compound	symmetry	system	method	result
rock salt ZnO	Fm-3m, no. 225	+1.5% strain along [001], no Poisson relaxation	rigid-ion Morse (force field)	strain energy per atom 1.906 meV atom⁻¹; uniaxial tensile stress (negative in compression) 4.315 GPa
orthorhombic tridymite (SiO2)	C2221	-1% biaxial strain in the (100) plane	DFT (PBEsol)	strain energy per atom 0.778 meV atom⁻¹; average of the two in-plane principal stresses (tension taken as positive) -0.836 GPa
PtS	P42/mmc	-1.5% uniaxial strain along [100]	DFT (r2SCAN)	strain energy per atom 2.180 meV atom⁻¹; uniaxial tensile stress (negative in compression) -2.490 GPa
Ag2CdGeSe2Te2	C2	+1% uniaxial strain along [010], other dimensions held	DFT (r2SCAN)	strain energy per atom 0.519 meV atom⁻¹; uniaxial tensile stress (negative in compression) 0.565 GPa
BiNbO4	Cmc21, no. 36	[010] axis strained uniaxially by +2.25%	DFT (r2SCAN)	strain energy per atom 2.331 meV atom⁻¹; uniaxial tensile stress (negative in compression) 2.325 GPa
SnSi3	Pmmn	-2.25% biaxial strain in the (010) plane, other dimensions held	PET-OMat-S (machine-learned potential)	strain energy per atom 13.60 meV atom⁻¹; average of the two in-plane principal stresses (tension taken as positive) -4.253 GPa
LuCuO2	P63/mmc	-1.5% biaxial strain in the (10-10) plane, other dimensions held	r2SCAN+D3(BJ)-ATM	strain energy per atom 7.777 meV atom⁻¹; average of the two in-plane principal stresses (tension taken as positive) -5.978 GPa
CsRb3TeHI	Imm2, no. 44	applied [100]–[010] shear of +4.5%	DFT (r2SCAN)	strain energy per atom 1.634 meV atom⁻¹; shearing stress 0.271 GPa
PdSb2	Pnnm, no. 58	+2.4% strain along [010], no Poisson relaxation	PET-OMAD-S (machine-learned potential)	strain energy per atom 6.227 meV atom⁻¹; uniaxial tensile stress (negative in compression) 3.503 GPa
Ag2ZnSiS4	I-4	+1.6% uniaxial strain along [110]	r2SCAN+D3(BJ)-ATM	strain energy per atom 0.984 meV atom⁻¹; uniaxial tensile stress (negative in compression) 0.958 GPa
Fe2GaV	Fm-3m	-2.25% biaxial strain in the (001) plane, other dimensions held	hybrid DFT (HSE06)	strain energy per atom 22.86 meV atom⁻¹; average of the two in-plane principal stresses (tension taken as positive) -15.28 GPa
AcCuOTe	P4/nmm, no. 129	biaxial ε∥ = +2%, (001) plane	MACE-MPA-0 (machine-learned potential)	strain energy per atom 6.536 meV atom⁻¹; average of the two in-plane principal stresses (tension taken as positive) 2.352 GPa